Relaxed structures from a DFT study of Be on Ga's site next to Mg on Ga's site in Ga2O3 (C2/m); on the Ga site with 4 O at a mean 1.84 Å and the Ga site with 6 O at a mean 2.00 Å

They can include metastable forms, forms that only their symmetry keeps from distorting, and reference structures, such as a clean host or a free molecule. Many lattices were held, and may come from another functional. Learned potentials proposed many of the starting structures, and made any amorphous part.

A supercell with the defect (1 Be, 66 Ga, 1 Mg and 102 O atoms, charge -1, net moment 1 μB), relaxed in HSE06:
170
Lattice="-3.3507 -4.5598 -11.2842 -1.3888 -12.1593 5.641 -10.8679 6.0797 -5.6454" pbc="T T T"
Ga -13.528 1.517 -15.272
O -13.059 -4.57 -13.481
O -13.061 -1.527 -13.494
O -13.074 1.512 -13.5
Ga -10.179 0.033 -12.953
Ga -10.18 -3.027 -12.941
O -9.193 -1.499 -12.669
O -9.193 -4.548 -12.634
Ga -13.401 -6.085 -12.314
Ga -13.395 -3.046 -12.325
Ga -13.413 -0.005 -12.339
O -5.382 -4.556 -11.661
O -11.523 0.004 -11.658
O -11.515 -6.078 -11.61
O -11.518 -3.036 -11.646
O -13.558 -7.585 -10.902
O -7.443 -6.076 -10.923
O -13.562 -4.575 -10.902
O -7.441 -3.036 -10.927
O -13.57 -1.527 -10.92
Ga -11.675 -1.526 -10.26
Ga -11.682 -10.625 -10.244
Ga -5.557 -6.082 -10.234
Ga -11.691 -4.613 -10.16
Ga -5.555 -3.038 -10.239
Ga -11.687 1.522 -10.243
Ga -11.691 -7.558 -10.135
O -9.772 -7.604 -9.944
O -3.641 -6.085 -9.919
O -9.775 -4.56 -9.858
O -9.775 -1.52 -9.938
O -9.776 1.51 -9.91
Ga -8.787 -9.114 -9.622
Ga -8.78 -6.093 -9.599
Ga -8.775 -3.032 -9.615
Ga -8.788 -0.008 -9.618
O -12.016 -12.152 -9.089
O -12.024 -9.122 -9.071
O -5.872 -7.612 -9.086
O -5.874 -4.557 -9.079
O -12.024 -3.047 -9.085
O -5.875 -1.513 -9.084
O -12.02 -0.011 -9.085
O -12.022 3.049 -9.099
O -11.966 -6.074 -8.926
O -8.259 -6.133 -7.879
O -8.325 -2.999 -7.87
O -8.333 -12.148 -7.847
O -8.37 -9.104 -7.842
O -8.347 -0.004 -7.842
Ga -5.434 -10.642 -7.299
Ga -11.547 -9.036 -7.297
Ga -5.455 -7.607 -7.3
Be -11.627 -6.186 -7.31
Ga -5.44 -4.563 -7.29
Ga -11.628 -3.061 -7.32
Ga -5.419 -1.511 -7.303
Ga -11.561 -0.021 -7.31
Ga -11.572 3.033 -7.326
O -4.448 -12.165 -7.012
O -10.593 -10.601 -7.015
O -4.442 -9.126 -7.015
O -10.665 -7.469 -7.031
O -4.449 -6.094 -7.024
O -10.742 -4.725 -7.029
O -4.441 -3.04 -7.026
O -10.603 -1.565 -7.014
O -10.588 1.509 -7.018
O -10.585 4.551 -7.016
Ga -8.671 -13.672 -6.693
Ga -8.683 -10.618 -6.688
Ga -8.747 -7.544 -6.711
Mg -8.609 -4.578 -6.667
Ga -2.537 -3.044 -6.696
Ga -8.66 -1.553 -6.694
Ga -8.67 1.51 -6.681
O -12.846 -6.098 -6.095
O -6.777 -13.676 -6.02
O -6.783 -10.64 -6.013
O -12.909 -9.129 -6.017
O -6.774 -7.621 -6.001
O -6.754 -1.5 -6.003
O -6.77 1.52 -6.009
O -6.694 -4.556 -5.942
O -8.837 -12.16 -5.277
O -8.847 -9.127 -5.283
O -8.807 -6.136 -5.26
O -2.708 -4.566 -5.281
O -8.809 -2.981 -5.257
O -2.688 -1.513 -5.293
O -8.828 0.007 -5.275
O -8.832 3.037 -5.277
Ga -13.038 -7.587 -4.666
Ga -6.948 -12.15 -4.602
Ga -6.952 -9.1 -4.614
Ga -6.94 -6.074 -4.611
Ga -6.932 -3.048 -4.598
Ga -6.932 -0.008 -4.595
Ga -6.94 3.04 -4.6
O -11.093 -4.552 -4.446
O -5.029 -15.202 -4.298
O -5.035 -12.156 -4.283
O -5.032 -9.116 -4.274
O -11.154 -7.617 -4.26
O -5.013 -3.026 -4.254
O -11.159 -1.516 -4.262
O -5.016 0.005 -4.268
O -11.153 1.511 -4.271
O -5.022 -6.086 -4.249
Ga -4.057 -13.68 -3.991
Ga -4.055 -10.636 -3.983
Ga -10.17 -9.134 -3.978
Ga -4.041 -7.603 -3.974
Ga -10.155 -6.099 -4.017
Ga -4.047 -4.558 -3.98
Ga -10.14 -3.024 -3.989
Ga -4.019 -1.512 -3.988
Ga -10.16 -0.003 -3.975
Ga -10.174 3.036 -3.981
O -7.28 -10.631 -3.442
O -7.274 -7.599 -3.432
O -7.287 -4.559 -3.42
O -7.263 -1.514 -3.418
O -7.272 1.52 -3.437
O -3.598 -13.698 -2.227
O -3.598 -10.618 -2.216
O -9.721 -9.129 -2.202
O -3.58 -7.604 -2.198
O -9.746 -6.077 -2.226
O -3.581 -4.558 -2.203
O -9.727 -3.043 -2.204
O -3.576 -1.509 -2.207
O -3.586 1.527 -2.211
Ga -6.816 -10.646 -1.667
Ga -6.828 -7.594 -1.665
Ga -6.828 -4.557 -1.652
Ga -6.826 -1.514 -1.639
O -5.808 -12.154 -1.384
O -5.846 -9.116 -1.366
O -5.834 -6.079 -1.363
O -11.954 -4.562 -1.398
O -5.834 -3.037 -1.371
Ga -3.856 -12.164 -1.083
Ga -10.061 -7.601 -1.059
Ga -3.947 -9.121 -1.041
Ga -3.925 -6.077 -1.045
Ga -10.039 -4.564 -1.045
Ga -3.925 -3.033 -1.048
Ga -3.925 0.005 -1.046
O -2.049 -9.12 -0.365
O -8.173 -7.598 -0.374
O -2.035 -6.088 -0.362
O -8.174 -4.575 -0.365
O -2.037 -3.044 -0.371
O -4.077 -10.641 0.353
O -4.089 -7.604 0.372
O -10.226 -6.081 0.357
O -4.088 -4.564 0.368
Ga -2.175 -10.671 0.978
Ga -2.197 -4.565 1.044
Ga -2.2 -7.605 1.057
O -6.413 -9.119 1.366
O -6.419 -6.078 1.366
Ga -5.416 -10.637 1.651
Ga -5.436 -7.595 1.663
O -2.496 -12.153 2.173
O -2.504 -9.148 2.186
O -2.545 -6.085 2.211
Ga -2.08 -12.163 3.96
Ga -2.084 -9.126 3.968
